Simulation summary

compound & system & method & remark & ferroelectric modulation of the two-interface mean electron barrier (P↑ minus P↓) [eV] & E$_{up}$ − E$_{down}$ per unit area [J m⁻²] \\
\hline
FE Hf$_{0.5}$Zr$_{0.5}$O$_{2}$(111) (Pca2_1) between (111)-oriented iridium plates with no voltage across them & 6 cation planes thick, ordered alloy, fcc Ir strained to fit the film, abrupt single-domain model, polarization counted from cubic fluorite, with 1/2 O added for each outermost cation at its top interface & RPBE on r2SCAN+rVV10 geometries & not checked against measurements & -0.17 & -0.42 \\